Calculated properties

Formula & Case & Method & Remark & Standard deviation of the whole ESR pattern from In, Ga and H hyperfine splittings [mT] & Standard deviation of the whole ESR pattern from In, Ga and H hyperfine splittings (without the nucleus that adds most) [mT] & Participation ratio of the spin (as a share of a cell of about 170 atoms) \\
\hline
a-InGaZnO4 (low density, 5.24 g/cc) & O vacancy with one H 4.1 Å away (charge 0; as H on metal; the missing O was bonded to 2 In and 1 Zn; the metals nearest to the vacant site are In at 1.8 Å, In at 1.9 Å, Zn at 2.2 Å, Zn at 2.5 Å and In at 3.5 Å) & LAK on r2SCAN geometries & not checked against measurements; a learned potential made the glass; this form is never the stable one in HSE06 & 285.2 & 56.8 & 0.053 \\
a-In–Ga–Zn–O with cation ratio In:Ga:Zn = 2:1:1 & O vacancy holding one H (charge 0; as H on metal; the missing O was bonded to 2 In and 1 Ga; nearest metals In at 1.7 Å, Ga at 2.0 Å, In at 2.2 Å, Zn at 3.8 Å and In at 3.9 Å) & HSE06 on r2SCAN geometries & not checked against measurements; a learned potential made the glass; it may ionize in a larger cell; this form is never the stable one in HSE06 & 318.5 & 201.3 & 0.050 \\